Computed values

Gd3BiO3 (C2/m, no. 12) | r2SCAN | largest atomic moment 6.86 μB | magnetisation 0.00 T | lead of parallel spins over the best other order -9 meV per magnetic atom